DFT results

- NbMoO2 in Pm, #6: DFT (r2SCAN) crystal density 7.24 g/cm³, decomposition energy (negative if stable) 155 meV per atom, atomisation energy per atom 6.38 eV per atom, DOS at E_F 0.43 per eV per atom
- Cu2ZnMn(AsO4)2 in P-1, #2: r2SCAN+U compression modulus 102 GPa